| Crystal | Space group | Case | Theory | Result |
|---|---|---|---|---|
| bcc Ta | - | biaxially strained by -0.5% in the (001) plane | r2SCAN | ρλ perpendicular to the c-axis 4.271 10⁻¹⁶ Ω m²; ρ_0λ along c 4.393 10⁻¹⁶ Ω m²; strain energy 0.676 meV per atom; mean in-plane stress (negative in compression) -1.300 GPa |
| Ti2Cd | No. 139 | at the lattice parameters of Ti2Pd | PBEsol | ρλ perpendicular to the c-axis 9.389 10⁻¹⁶ Ω m²; ρ_0λ along c 16.17 10⁻¹⁶ Ω m² |
| Ba2N | R-3m | at 0.5 GPa | r2SCAN | ρλ perpendicular to the c-axis 26.13 10⁻¹⁶ Ω m²; ρ_0λ along c 171.2 10⁻¹⁶ Ω m² |
| Cu | Fm-3m | -2.4% biaxial strain in the (001) plane, other dimensions held | vdW-DF-cx | ρλ perpendicular to the c-axis 6.348 10⁻¹⁶ Ω m²; ρ_0λ along c 6.274 10⁻¹⁶ Ω m²; strain energy 14.42 meV per atom; mean in-plane stress (negative in compression) -9.328 GPa |
| TiTaCu2 | P-6m2 | - | r2SCAN | ρλ perpendicular to the c-axis 9.605 10⁻¹⁶ Ω m²; ρ_0λ along c 8.634 10⁻¹⁶ Ω m² |
| TiWN | P4/nmm | - | PBEsol | ρλ perpendicular to the c-axis 5.575 10⁻¹⁶ Ω m²; ρ_0λ along c 40.29 10⁻¹⁶ Ω m²; Poisson's ratio ν_H in the Hill approximation 0.318; longitudinal sound velocity v_l (polycrystalline) 5.857 km/s; v_t (polycrystal) 3.027 km/s; Θ_D (elastic) 444.4 K |
| hcp Ag | No. 194 | under an applied pressure of 4.5 GPa | PBEsol | ρλ perpendicular to the c-axis 7.725 10⁻¹⁶ Ω m²; ρ_0λ along c 8.533 10⁻¹⁶ Ω m² |
| Ti2Mo | No. 164 | at the lattice parameters of W2Mo | PBEsol | ρλ perpendicular to the c-axis 9.661 10⁻¹⁶ Ω m²; ρ_0λ along c 5.139 10⁻¹⁶ Ω m² |
| RuNbN2 | No. 187 | - | r2SCAN | ρλ perpendicular to the c-axis 9.007 10⁻¹⁶ Ω m²; ρ_0λ along c 6.102 10⁻¹⁶ Ω m² |
| Ti | No. 225 | biaxially strained by +0.8% in the (111) plane | optB86b-vdW | ρλ perpendicular to the c-axis 5.268 10⁻¹⁶ Ω m²; ρ_0λ along c 5.563 10⁻¹⁶ Ω m²; strain energy 1.062 meV per atom; mean in-plane stress (negative in compression) 1.555 GPa |
| TiTaC2 | No. 123 | - | PBEsol | ρλ perpendicular to the c-axis 9.307 10⁻¹⁶ Ω m²; ρ_0λ along c 9.368 10⁻¹⁶ Ω m² |
| MoGe | No. 187 | - | revPBE | ρλ perpendicular to the c-axis 25.79 10⁻¹⁶ Ω m²; ρ_0λ along c 13.86 10⁻¹⁶ Ω m² |
| CaC2-type YC2 | - | - | PBEsol | ρλ perpendicular to the c-axis 11.60 10⁻¹⁶ Ω m²; ρ_0λ along c 8.024 10⁻¹⁶ Ω m² |
| gamma-VH2 | - | (001) biaxial strain, ε_∥ = -1.5%, ε_⊥ = 0 | PBEsol | ρλ perpendicular to the c-axis 7.104 10⁻¹⁶ Ω m²; ρ_0λ along c 6.603 10⁻¹⁶ Ω m²; strain energy 3.819 meV per atom; mean in-plane stress (negative in compression) -7.059 GPa |
| β-brass (CuZn) | Pm-3m | +2% biaxial strain in the (111) plane | r2SCAN | ρλ perpendicular to the c-axis 7.225 10⁻¹⁶ Ω m²; ρ_0λ along c 7.111 10⁻¹⁶ Ω m²; strain energy 8.217 meV per atom; mean in-plane stress (negative in compression) 5.231 GPa |
| hcp Zn | No. 194 | under an applied pressure of 20 GPa | PBEsol | ρλ perpendicular to the c-axis 13.19 10⁻¹⁶ Ω m²; ρ_0λ along c 7.765 10⁻¹⁶ Ω m² |